Simulation summary

At the r2SCAN+rVV10 level, one N2 molecule in amorphous SnO2 (at one cell's lowest site, centred 2.63 Å from the nearest atom of the undisturbed glass, closest contact N to O 2.61 Å, at rest) (remark: a learned potential made the glass; for the intact gas, which may also react with the glass) shows a net Bader charge on the molecule of -0.04 e, an intramolecular bond distance of 1.113 angstrom, a maximum host-atom displacement of 0.11 angstrom and a strain energy E_strain of the host glass of 0.06 eV.

At the r2SCAN+rVV10 level, one H2 molecule in amorphous-phase Na2Si2O5 (site of lowest insertion energy in one supercell, nearest atom of the unperturbed glass 2.83 Å from its center, tightest contact H–O 2.53 Å, thermal motion neglected) (remark: a learned potential made the glass) shows a net Bader charge on the molecule of -0.01 e, an intramolecular bond distance of 0.751 angstrom, a maximum host-atom displacement of 0.03 angstrom and a strain energy E_strain of the host glass of 0.00 eV.

According to r2SCAN+rVV10, one NO molecule in H-containing amorphous SiBCN (8 at.% H, simulated as Si28B24N54C8H10) (site of lowest insertion energy in one supercell, nearest atom of the unperturbed glass 2.7 Å from its center, tightest contact O–H 2.48 Å, thermal motion neglected) (remark: the glass is a bond-switching model; the search can miss sites where the gas takes an electron or reacts; for the intact gas, which may also react with the glass) has a net Bader charge on the molecule of -0.12 e, a molecular spin population as a fraction of that of the isolated molecule of 0.96, an intramolecular bond distance of 1.173 angstrom, a maximum host-atom displacement of 0.05 angstrom and a strain energy E_strain of the host glass of 0.01 eV.

At the r2SCAN+rVV10 level, one triplet O2 molecule in amorphous-phase GeSe2 (saddle point at a single cell's diffusion bottleneck, whose center is 2.06 Å from the closest atom of the guest-free glass, closest contact d(O–Se) = 2.94 Å) (remark: a learned potential made the glass; the search can miss sites where the gas takes an electron or reacts) shows a net Bader charge on the molecule of -0.10 e, a molecular spin population as a fraction of that of the isolated molecule of 0.96, an intramolecular bond distance of 1.230 angstrom, a maximum host-atom displacement of 1.02 angstrom and a strain energy E_strain of the host glass of 0.41 eV.

According to r2SCAN+rVV10, one H2 molecule in amorphous-phase MgAl2O4 (at one cell's bottleneck, in a ring of 2 Al, 2 Mg and 4 O atoms, centred 1.18 Å from the nearest atom of the undisturbed glass, closest contact H to Mg 1.86 Å, at the transition state) (remark: a learned potential made the glass; bonds of the glass change) has a net Bader charge on the molecule of -0.08 e, an intramolecular bond distance of 0.762 angstrom, a maximum host-atom displacement of 1.32 angstrom, a strain energy E_strain of the host glass of 0.66 eV and a strain energy remaining after removal of the gas of 0.26 eV.

At the r2SCAN+rVV10 level, one triplet O2 molecule in amorphous Si40O70 cell representing SiOₓ at x = 1.75 (at rest in the deepest energy well of a single cell, centered 3.19 Å from the closest atom of the undisturbed matrix, with a closest O–O contact of 3.10 Å) (remark: the glass is a bond-switching model; the search can miss sites where the gas takes an electron or reacts) shows a net Bader charge on the molecule of -0.01 e, a molecular spin population as a fraction of that of the isolated molecule of 0.99, an intramolecular bond distance of 1.225 angstrom, a maximum host-atom displacement of 0.02 angstrom and a strain energy E_strain of the host glass of 0.00 eV.